Crystal	System	Functional	Remark	Ta 4f7/2 core-level binding energy relative to E_F (calibrated against one experimental peak) [eV]	Ta 4f7/2 relative binding energy (substrate line set to zero) [eV]
bare Ta(110) slab	surface Ta atom (bonded to H and 10 Ta, and to Ge of the adsorbate; 0.1 Å above the adsorbate-free surface's top heavy atom; one of 2 alike) beside reacted GeH4 (split into GeH (on Ta) and 3 × H (on Ta)), at a coverage of 0.81/nm²	RPBE ΔSCF on r2SCAN+rVV10 geometries	its lab check passed, but had no case like this; other products may be lower	21.89	0.32